Calculated properties

Compound	Space group	Case	Theory	Remark	ΔE vs. Amm2 order [meV per atom]
CoFeB2	P2_1/m, No. 11	P21/m configuration, 60% heteroatomic pairs	RPA@PBEsol	doubtful: it includes the strain energy of another functional's geometry	22.87
NaLi2Ba3SbBi2	Ima2	-	HSE06	doubtful: it includes the strain energy of another functional's geometry	3.390